Calculated properties

According to r2SCAN+rVV10, Rb2MgI4 (space group P21/m) has a heat of formation of -1.50 eV/atom.

At the r2SCAN level, YAsSe (space group Cmce) shows a heat of formation of -1.65 eV/atom.